Calculated properties

BaSr2Cu (space group R3m), neutral Sr vacancy (site 2 of 2), 28-atom cell
functional: PBEsol
density of states within about 0.4 eV of the Fermi level: 1.048 states/eV per atom

BiNi₂Hf₂Sb (space group C2/m)
functional: N12
remark: doubtful: the average over energy may be far from the value at the Fermi level itself, and can even change the other way
density of states within about 0.4 eV of the Fermi level: 0.611 states/eV per atom